reaction of WCl$_5$ with HI to form WCl$_4$I and HCl in the gas phase by transition-state theory with Eckart tunneling on ωB97M-V//ωB97X-D3(BJ) (remark: this method missed its lab check on rates; strong spin-orbit coupling is left out) => log₁₀ of the second-order rate constant (cm³ molecule⁻¹ s⁻¹) in the infinite-pressure limit at 100 °C -16.8, log₁₀ of the second-order rate constant (cm³ molecule⁻¹ s⁻¹) in the infinite-pressure limit at 200 °C -16.1, log₁₀ of the second-order rate constant (cm³ molecule⁻¹ s⁻¹) in the infinite-pressure limit at 300 °C -15.5, log₁₀ of the second-order rate constant (cm³ molecule⁻¹ s⁻¹) in the infinite-pressure limit at 400 °C -15.1
the aqueous reaction H2O + Ge(OH)(GeH3)3 → GeH4 + Ge(OH)2(GeH3)2, undissociated molecules at 1 mol/L in pure water, no explicit solvent by LC-ωPBE-D3(BJ)/SMD//B3LYP-D4 (remark: checked against only a few measurements) => Δ$_r$G(25 °C) -7.6 kJ/mol